CH$_3$CH$_2$CH$_3$/Rh(211) adsorption system / r2SCAN+rVV10//rev-vdW-DF2 (remark: the same calculation in rev-vdW-DF2 missed its lab check; the slab's lower magnetic state isn't used) / adsorption energy (negative values indicate binding) -0.76 eV / formation energy ΔE$_f$ with respect to gaseous CH$_4$ and H$_2$ 0.75 eV
amorphous In-Zn oxide (In:Zn = 1:3), Zn atom (bonded to 3 O; to 4 O without the defect; 2.70 Å from the defect) at interstitial H (charge -1; as a hydroxyl; nearest metals Zn at 2.3 Å, Zn at 2.4 Å, In at 2.7 Å, Zn at 2.7 Å and Zn at 2.8 Å) / r2SCAN (remark: not checked against measurements; a learned potential made the glass; it may ionize in a larger cell; metals trap two of the electrons, and in HSE06 such forms are almost never as stable as charge +1; without the cell's charged background, about 0.2 eV higher per unit of positive charge; with the core hole its sign may differ) / initial-state Zn 1s binding energy relative to the average for zinc in the defect-free film 0.77 eV / change in the atom's initial-state Zn 1s binding energy on introducing the defect 0.69 eV
hafnium oxide HfO$_2$ (space group P2$_1$/c), monoclinic baddeleyite phase, a < b < c, β = 100°, strained along the (100) normal, all other strain components zero / r2SCAN / length of the most stretched Hf–O bond at 0% tensile strain 2.231 Å / length of the most stretched Hf–O bond at 1.2% tensile strain 2.244 Å / length of the most stretched Hf–O bond at 3% tensile strain 2.262 Å / length of the most stretched Hf–O bond at 6% tensile strain 2.294 Å / length of the most stretched Hf–O bond at 9% tensile strain 2.343 Å
bare amorphous InGaZnO4, N atom (bonded to 2 C and Ta, and to Ga of the surface) of intact adsorbed Ta(NMe2)5, coverage 0.86 per nm² / PBEsol ΔSCF on r2SCAN+rVV10 geometries (remark: not checked against measurements; one small patch, and a learned potential made the glass; partly dissociated, with a bond stretched by over 18%; at best metastable, as a reacted form is lower; a bond of the surface opens) / core-level N 1s binding-energy shift (relative to N bonded to 2 C and Ta in gaseous Ta(NMe2)5, 1.45, 1.45 and 1.98 Å from its heavy neighbours) 0.84 eV
gaseous Y(NH2)⁺, doublet, cation of: amidoyttrium / ωB97X-D3(BJ) / Y Hirshfeld charge 1.12 e / Hirshfeld charge of the amido ligand -0.12 e / Hirshfeld ρ$_s$(Y) 0.97 / sum of Hirshfeld atomic spin populations over the amido ligand 0.03
AbA CbC-stacked heterobilayer of Janus H-WSTe (S-W-Te from bottom to top) on WSe$_2$, stacking order: bottom → top, anions: uppercase, in-plane lattices: strained to match / optB86b-vdW (remark: not checked against measurements; sensitive to the choice of valence shells) / energy difference ΔE with respect to the AbA BaB stacking order 12.31 meV per unit cell / distance from the top atomic plane of the lower layer to the bottom atomic plane of the upper layer 3.123 Å
PSG with a cation fraction P/(P + Si) of 1/9 (model Si$_{32}$P$_4$O$_{74}$), one HF molecule, single-cell bottleneck in a ring containing 6 silicon, 2 phosphorus and 8 oxygen atoms, center-to-nearest-atom distance 2.18 Å in the pristine glass, closest approach 1.66 Å between H and O / transition-state theory on r2SCAN+rVV10 (remark: not checked against measurements; the glass is a bond-switching model; uncertain by an order of magnitude or more; a real film may be far more permeable) / decimal logarithm of the permeability P (mol m⁻¹ s⁻¹ Pa⁻¹) of that simulation cell in the dilute-gas limit at 200 °C -16.6 / decimal logarithm of the permeability P (mol m⁻¹ s⁻¹ Pa⁻¹) of that simulation cell in the dilute-gas limit at 400 °C -16.1 / decimal logarithm of the permeability P (mol m⁻¹ s⁻¹ Pa⁻¹) of that simulation cell in the dilute-gas limit at 900 °C -15.5
the reaction Nb(Cp)* → Nb* + (Cp)* on Si-terminated NbSi2(10-12) / r2SCAN+rVV10//rev-vdW-DF2 (remark: the same calculation in rev-vdW-DF2 missed its lab check; a much lower path may exist; DFT didn't follow the whole path) / transition-state energy relative to the adsorbed reactant 3.33 eV
P42/nmc-phase ZrO$_2$ with 6.25% Ge cation substitution and uncompensated vacancies on 3.12% of the O sites, unstressed, disorder represented by a single Zr$_{30}$Ge$_2$O$_{62}$ quasirandom cell / r2SCAN+rVV10 / average dynamical charge of Ge, Born (transverse) 2.91 e / average dynamical charge of Zr, Born (transverse) 5.44 e / average dynamical charge of O, Born (transverse) -2.73 e
decomposition of adsorbed Ir(acac)(CO) to adsorbed Ir(CO) and adsorbed acetylacetonate on the (211) surface of iridium, acac: acetylacetonate / optB88-vdW//rev-vdW-DF2 (remark: this method puts whole depositions too far uphill) / ΔE$_{rxn}$ (species adsorbed separately) -0.43 eV
gas-phase reaction MoO2Cl2(NHMe2) → MoO2Cl2 + HNMe2 / a collision-limit estimate on ωB97M(2)//PBE0-D3(BJ) (remark: not checked against measurements) / log10 of an upper bound on the high-pressure rate constant in s⁻¹ at 200 °C 8.4 / log10 of an upper bound on the high-pressure rate constant in s⁻¹ at 300 °C 10.2 / log10 of an upper bound on the high-pressure rate constant in s⁻¹ at 400 °C 11.4
antipolar orthorhombic (Pbca) Hf0.5Zr0.5O2 with Al on 12.5% of the cation sites and Ta on 12.5% of the cation sites, stress-free, one quasi-random Hf12Zr12Al4Ta4O64 cell / HSE06 on r2SCAN+rVV10 geometries (remark: not checked against measurements) / E$_{HOMO}$ − E$_{HOMO}$(polar Pca2_1 phase), anion-aligned -0.02 eV / E$_{CBM}$ − E$_{CBM}$(polar Pca21 phase), aligned at the anions -0.24 eV
reaction Ru(CH3)Cp(CO)2* + O* → Ru(cyclo[CCHCHCHCH])(CH3)(CO)2* + OH* on Ru(0001) / RPBE//rev-vdW-DF2 (remark: this method puts whole depositions too far uphill) / ΔE$_{rxn}$ (species adsorbed separately) -0.45 eV
hydrogen-terminated silicon (111) with one hydrogen atom on each outermost silicon atom, C atom (in C5H9O2; bonded to H and 2 C) of reacted acetylacetone (enol) (turned into C5H9O2 (with H from the slab, on Si)), at a coverage of 0.87/nm² / r2SCAN on r2SCAN+rVV10 geometries (remark: other products may be lower) / ground-state Bader charge of C 0.12 e / Bader atomic charge q(C) in the core-hole final state, hole charge counted -1.24 e / adsorbate's uptake of Bader electrons in response to core ionisation (overstates the charge transfer) 0.11
rutile MgF$_2$ (space group P4$_2$/mnm), P substituting for F, at the chemical-potential limit giving the lowest formation energy, Δμ(P) = -0.18 eV, Δμ(F) = -5.14 eV (elemental references) / r2SCAN with HSE06 band edges (remark: not checked against measurements) / formation energy in the +1 charge state with the Fermi level at the valence band maximum 0.34 eV / formation energy in the 0 charge state with the Fermi level at the valence band maximum 5.33 eV / formation energy in the -1 charge state with the Fermi level at the valence band maximum 12.02 eV / formation energy in the -2 charge state with the Fermi level at the valence band maximum 19.87 eV / formation energy with the Fermi level at midgap 5.08 eV
the reaction AlH3F* → AlH3* + F* on Al-terminated Al3Ta(110) / harmonic transition-state theory on r2SCAN+rVV10//rev-vdW-DF2 (remark: the same calculation in rev-vdW-DF2 missed its lab check on barriers; only an estimate, as no saddle converged) / log10(k$_f$/s⁻¹) at 200 °C 10.1 / log10(k$_f$/s⁻¹) at 300 °C 10.6 / log10(k$_f$/s⁻¹) at 400 °C 11.0 / 300 °C reverse rate constant per site at unit coverages, log10(k/s⁻¹) 10.9
clean Mo(110), reaction GaMe3 → C3H8Ga* + H* (by C-H scission; GaMe3 = trimethylgallium) at a full inhibitor layer of (dimethylamino)trimethylsilane (bound by SiMe3(NMe2) → SiC5H14N* + ½ H2; 2.0 per nm²), lateral cell area 1.54 nm², under 10 Pa of gas / transition-state theory on r2SCAN+rVV10 (remark: not checked against measurements; from a constrained structure, not a true saddle; other bonds change too; the inhibitors move aside, over an unknown barrier; the top may be a constrained point on the way into the layer; with estimated vibrations) / log10(A / s⁻¹) for the reaction from the adsorbed state at 250 °C 12.1 / log10 of the forward rate constant from the adsorbed state (s⁻¹) at 250 °C 5.7
gas-phase reaction GeMe3(NSi2H6) → GeMe3 + NSi2H6, NSi2H6: disilylamido / a collision-limit estimate on r2SCAN-D4//PBE0-D3(BJ) (remark: not checked against measurements) / log10 of an upper bound on the high-pressure rate constant in s⁻¹ at 200 °C -21.8 / log10 of an upper bound on the high-pressure rate constant in s⁻¹ at 300 °C -14.6 / log10 of an upper bound on the high-pressure rate constant in s⁻¹ at 400 °C -9.5
acid hydrolysis of the Si–N bond in the silicon nitride cluster model Si(NHSiH$_3$)F$_2$-NHSiH$_3$ by H$_3$O⁺ in aqueous solution, 3 added explicit waters, c(etchant) = 1 mol/L, along the associative path / r2SCAN-D4/SMD//B3LYP-D4 (remark: this method missed its lab check; the change with temperature is unreliable; ωB97M-V's Si-N barriers are far below those from measured etch rates) / log10 k (Eyring, per bond, k in s⁻¹, 80 °C, 1 M etchant) 2.8 / log10 k (Eyring, per bond, k in s⁻¹, 160 °C, 1 M etchant) 3.1
cubic In$_2$O$_3$, Al substituting for In, on In bonded to 6 O at 2.19 Å on average, magnetization 1 μB per cell at charge +1 and 0 μB per cell at charge 0, not the lowest-energy form at charge 0 / HISS (remark: such values missed their lab check) / full width at half maximum of the emission band at 0 K for electron capture at charge +1 0.58 eV
a-InGaZnO (In:Ga:Zn = 2:1:1), O atom (bonded to 2 In and 2 Zn; 2.87 Å from the defect) at an O vacancy holding two H (charge 0; as two H on metals; the missing O was bonded to 2 In and 2 Zn; nearest metals Zn at 2.0 Å, In at 2.1 Å, In at 2.2 Å, Zn at 2.5 Å and Zn at 3.4 Å) / r2SCAN (remark: not checked against measurements; a learned potential made the glass; with the core hole its sign may differ) / initial-state O 1s binding energy relative to the average for oxygen in the defect-free film 0.42 eV / change in the atom's initial-state O 1s binding energy on introducing the defect 0.20 eV
a-InZnO (In:Zn = 1:2), In atom (bonded to 6 O; 3.81 Å from the defect) at an O vacancy holding one H (charge +1; as H on metal; the missing O was bonded to 4 In; nearest metals In at 1.9 Å, In at 2.2 Å, In at 2.5 Å, Zn at 2.9 Å and In at 2.9 Å) / LAK on r2SCAN geometries (remark: such values missed their lab check, which had only other elements; a learned potential made the glass) / indium-115 quadrupolar coupling C_Q 313 MHz
free-standing 2H-WS$_2$ monolayer with an adsorbed Mo atom / HSE06 (remark: the carrier is lower when delocalised; the same atoms are lower as another defect; such values missed their lab check) / transition level ε(0/-) measured from the VBM 2.72 eV / transition level ε(0/-) measured down from the CBM -0.35 eV / vacuum-referenced (0/-1) charge transition level -3.40 eV
α-cristobalite SiO$_2$(101) with a single-silanol density of 4.9 × 10^14 cm⁻², etch step F2(g) → F (near the surface, with no covalent bond to it) + F (on the site's own Si), with none of the surface's bonds parted, where F isn't free, but shares its unpaired electron with O, 2.1 Å away (the first reaction of F2 near the Si-O back bond of (*O)3SiF), 1.63 nm² surface cell / rev-vdW-DF2//r2SCAN+rVV10 (remark: r2SCAN+rVV10 missed its lab check on barriers; a lower path may exist; a spin crossing wasn't calculated; another bond may react more easily) / activation energy E$_a$, referenced to the adsorbed state 1.05 eV / energy of the TS referenced to the separated reactants 0.90 eV / overall barrier (largest rise from any state to a later one) 1.05 eV
CH$_3$C(CH$_2$)CH$_2$(ads) → CH$_3$C(CH)CH$_2$(ads) + H(ads) on ε-TaN(10$\bar{1}$1) (N termination) / harmonic transition-state theory on rev-vdW-DF2 (remark: this method missed its lab check on barriers) / log10(k$_f$/s⁻¹) at 200 °C 6.2 / log10(k$_f$/s⁻¹) at 300 °C 7.6 / log10(k$_f$/s⁻¹) at 400 °C 8.6 / 300 °C reverse rate constant per site at unit coverages, log10(k/s⁻¹) 0.4
non-crystalline HfO$_2$ layer over a non-crystalline InGa$_3$Zn$_2$O$_8$ underlayer, O atom (bonded to 3 Hf at 2.05 to 2.11 Å; 4.0 Å from the defect's centre; 3.9 Å into the amorphous HfO2 from the interface) at an O vacancy (charge +2; 5.8 Å into the amorphous HfO2 from the interface) in a stack / PBEsol ΔSCF on HSE06 geometries (remark: atoms' shifts narrowly missed their lab check; one small model of the interface) / O 1s chemical shift relative to the same atom in the absence of the defect 0.46 eV / initial-state O 1s binding energy shift relative to the same atom in the defect-free structure 0.47 eV / core-hole screening contribution to the O 1s shift with respect to the same atom in the absence of the defect -0.01 eV
a-C:H (36 at.% H, C$_{96}$H$_{54}$), reaction C=C + HF → C(F)-CH of one molecule with one C=C bond, at one 1.35 Å bond picked for a low transition state, with the attacked C bonded to 3 C, and the double bond's other C to 3 C at angles of 109° and 115° to the bond, with the molecule beside it, before it reacts / r2SCAN+rVV10 (remark: the glass is a bond-switching model) / atoms-in-molecules (AIM) charge on the C undergoing attack -0.02 e / Bader charge of the double bond's other C -0.16 e / Bader charge on the F atom of the molecule -0.80 e / Bader charge on the transferred H atom 0.71 e
gaseous Ru(C2H4), name: (ethylene)ruthenium / binary-encounter-Bethe (BEB) theory on Hartree-Fock orbitals with an ωB97M-V threshold (remark: not checked against measurements; Hartree-Fock's electronic state may differ from DFT's) / 8 eV total electron ionisation (EI) cross-section 0.306 Å² / 10 eV total electron ionisation (EI) cross-section 1.11 Å² / 12 eV total electron ionisation (EI) cross-section 2.23 Å² / 15 eV total electron ionisation (EI) cross-section 4.02 Å² / 20 eV total electron ionisation (EI) cross-section 6.72 Å² / 30 eV total electron ionisation (EI) cross-section 10.1 Å²
a-InGaZnO (In:Ga:Zn = 1:2:1), Ga atom (bonded to 4 O at 1.81 to 1.90 Å), quenched sample no. 3, free of defects / HSE06 on r2SCAN geometries (remark: such values missed their lab check; a learned potential made the glass) / NQCC C_Q for Ga-71 -27.1 MHz
Ir(CO)$_2$⁻ + H dissociation channel of electron attachment to an isolated IrH(CO)$_2$ molecule / r2SCAN-D4//ωB97X-D3(BJ) (remark: not checked against measurements) / thermochemical onset at 0 K 0.65 eV
clean Cu(100), ordered monolayer of the thiol C12H10S (R-SH → RS* + ½ H2, R = biphenyl-4-yl), coverage 4.51 molecules nm⁻², 2 per surface cell / optB88-vdW on rev-vdW-DF2 geometries (remark: not checked against measurements; without the metal adatoms that real thiolates bind) / monolayer formation energy per molecule from the uncoated substrate and the vapor (negative values favorable) -2.35 eV
amorphous In-Ga-Zn oxide (In:Ga:Zn = 4:2:3), In atom (bonded to 6 O; 3.48 Å from the defect) at interstitial H (charge -1; as H on metal; nearest metals Zn at 1.8 Å, In at 1.9 Å, Zn at 3.0 Å, Zn at 3.1 Å and In at 3.2 Å) / r2SCAN (remark: not checked against measurements; a learned potential made the glass; usually not the lowest form at this charge; without the cell's charged background, about 0.2 eV higher per unit of positive charge; with the core hole its sign may differ) / initial-state In 1s binding energy relative to the average for indium in the defect-free film 0.04 eV / change in the atom's initial-state In 1s binding energy on introducing the defect -0.05 eV